Calculated properties

- MnW2Te4Se2 (space group #156): MS-PBEl (remark: not the ground state) density of states within about 0.2 eV of the Fermi energy 0.166 states/eV per atom, near-E_F spin polarization 97.01 %, largest local magnetic moment (spin contribution) 3.474 Bohr magnetons
- CoRh5 (space group #123): WC density of states within about 0.4 eV of the Fermi energy 1.396 states/eV per atom, largest local magnetic moment (spin contribution) 1.555 Bohr magnetons
- Cu4Ti3 (space group #139), +1.5% uniaxial deformation along [110]: DFT (PBEsol) cell parameter a 3.121 Å, cell length c 19.44 Å, D_calc 6.975 g/cm^3, mean distance to the closest neighbouring atom 2.556 Å, minimum first-shell distance around Ti 2.580 Å, maximum distance from Ti to its first-shell neighbors 3.121 Å [lab value: unstrained Cu4Ti3 (tetragonal, I4/mmm): a = 3.13, c = 19.94 Å]
- MoRuCo (space group Amm2): MACE-MPA-0 (machine-learned potential) atomic volume 13.4 Å³/atom
- Ir2ZnGe (space group #225): vdW-DF2 E_form -0.03 eV atom⁻¹
- GaIr2Mn2Ti2Si (space group #21), 120° magnetic spiral: BLYP density of states within about 0.4 eV of the Fermi energy 0.836 states/eV per atom, largest local magnetic moment (spin contribution) 0.004 Bohr magnetons
- RbKAgSb (space group P-6m2): DFT (PBEsol) atomic volume 33.5 Å³/atom
- Fr3RbBrCl3 (space group Amm2): DFT (PBEsol) Hill-averaged shear modulus G_H 6.30 GPa, Young's modulus E in the Hill approximation 16.47 GPa, median optical transition energy 9.687 eV, Hill-averaged Poisson ratio 0.307, polycrystalline longitudinal elastic wave velocity v_l 2.225 km/s
- AlW8 (space group #71): TM calculated band gap 0.00 eV
- In4Pt (space group #229): HSE06 hybrid DFT (remark: doubtful) density of states within about 0.2 eV of the Fermi energy 0.481 states/eV per atom
- K2SnHfSe4 (space group Imma): DFT-LDA hole eff. mass (directional harmonic avg.) 0.263 m_e
- CaTiF6 (space group R-3m): RPA@r2SCAN E_form -3.66 eV atom⁻¹